First-principles data

Y3ZnGa12 (space group P4/mmm, #123); r²SCAN; Drude plasma energy ħΩ_p 5.40 eV; vF,rms 8.07 ×10⁵ m/s; figure of merit ρ0λ 14.9 ×10⁻¹⁶ Ω m²; minimum unscreened plasma frequency 3.88 eV; plasma frequency along the direction where it is highest 6.01 eV; ρλ along the most favorable axis 12.5 ×10⁻¹⁶ Ω m²
Rh3BiH (space group Pm-3m, #221); r²SCAN; Drude plasma energy ħΩ_p 3.28 eV; vF,rms 2.95 ×10⁵ m/s; figure of merit ρ0λ 14.3 ×10⁻¹⁶ Ω m²